GGA-PBEsol run on In3GaAsSb3 in R3m finished: formation energy = -0.09 eV/atom
r2SCAN+D3(BJ)-ATM run on trigonal RaAs2O6 in P-31m, no. 162 finished: formation energy = -1.91 eV/atom
r²SCAN run on Ca3Au2AgIn3 in P-62m finished: formation energy = -0.66 eV/atom
HSE run on monoclinic YSc3Al2N6 in Cm, no. 8 finished: formation energy = -1.64 eV/atom
r²SCAN run on orthorhombic Ca2AuN in Cmcm, no. 63 finished: formation energy = -0.94 eV/atom
r2SCAN+SOC run on tetragonal MgScIr4Ga2 in P4/mmm, no. 123 finished: formation energy = -0.68 eV/atom
GGA-PBEsol run on monoclinic CaRu2S5O in Cm, no. 8 finished: formation energy = -0.77 eV/atom
SevenNet-0 (machine-learned potential) run on cubic TaRuCoZn in F-43m, no. 216 finished: formation energy = -0.28 eV/atom